Computed values

1. NiAl deposition on aluminum-terminated NiAl(100) by thermal ALD with alternating pulses of Ni[MeC(NMe)2]2 (first) and Al(C2H5)3, doses: 10 Pa for 2 s then 100 Pa for 10 s, with 5 s purges, Me-amd: N,N'-dimethylacetamidinate: a mean-field microkinetic model on optB88-vdW//rev-vdW-DF2 (worse than guessing on published processes) (remark: this model missed its lab check; growth from the precursor alone may be false; the precursor already loosens a ligand as it lands; the model has no sink for the precursor's carbon, so any that stays limits growth; unlimited, CVD-like growth from an endless supply of gas, off the film's composition, with solid C favoured) net Al loading per cycle at T = 100 °C 1.9 atoms/nm², net Ni loading per cycle at T = 100 °C 6.3 atoms/nm²